First-principles data

1. NiO(OH) (P21), double counting: following, kelvin: 600: PBEsol+DMFT at 600 K relative spectral weight of the magnetic ions at the poorer edge of that gap 0.0 %
2. LiMn3CrO8 (R3m, #160): PBEsol+DMFT at 600 K relative spectral weight of the magnetic ions at the poorer edge of that gap 39 %
3. V2WO6 (P4_2/mnm, #136), double counting: following, kelvin: 600: PBEsol+DMFT at 600 K relative spectral weight of the magnetic ions at the poorer edge of that gap 61 %
4. double perovskite Pr2CoTiO6: PBEsol+DMFT at 600 K (remark: 4f levels left out) relative spectral weight of the magnetic ions at the poorer edge of that gap 1 %
5. TlVI4 (I4_1/a, #88), double counting: following, kelvin: 600: PBEsol+DMFT at 600 K relative spectral weight of the magnetic ions at the poorer edge of that gap 71 %
6. Sr4NiTaO8 (Cmmm, #65), double counting: following, kelvin: 600: PBEsol+DMFT at 600 K relative spectral weight of the magnetic ions at the poorer edge of that gap 40 %
7. CrCl2 (chromium dichloride) (Pnnm, #58), double counting: following, kelvin: 600: PBEsol+DMFT at 600 K relative spectral weight of the magnetic ions at the poorer edge of that gap 77 %
8. Li2CoSnO4 (P2/m, #10): PBEsol+DMFT at 600 K relative spectral weight of the magnetic ions at the poorer edge of that gap 15 %
9. α-Sr2VO4 (I4/mmm, #139), double counting: following, kelvin: 600: PBEsol+DMFT at 600 K relative spectral weight of the magnetic ions at the poorer edge of that gap 0.0 %
10. LaVS3 (Pnma), double counting: following, kelvin: 600: PBEsol+DMFT at 600 K relative spectral weight of the magnetic ions at the poorer edge of that gap 0.0 %
11. La2Be2MnO7 (P21212), double counting: following, kelvin: 600: PBEsol+DMFT at 600 K relative spectral weight of the magnetic ions at the poorer edge of that gap 60 %
12. La2V2O3Se2 (I4/mmm, #139), double counting: following, kelvin: 600: PBEsol+DMFT at 600 K relative spectral weight of the magnetic ions at the poorer edge of that gap 82 %
13. Na2FeO3 (P-1, #2): PBEsol+DMFT at 600 K relative spectral weight of the magnetic ions at the poorer edge of that gap 42 %
14. FeS (iron monosulfide) (P4_2/mnm, #136), double counting: following, kelvin: 600: PBEsol+DMFT at 600 K relative spectral weight of the magnetic ions at the poorer edge of that gap 0.0 %
15. Sr2Mn3As2O2 (I4/mmm, #139), double counting: following, kelvin: 600: PBEsol+DMFT at 600 K relative spectral weight of the magnetic ions at the poorer edge of that gap 34 %
16. layered LiFeO2 (R-3m): PBEsol+DMFT at 600 K relative spectral weight of the magnetic ions at the poorer edge of that gap 46 %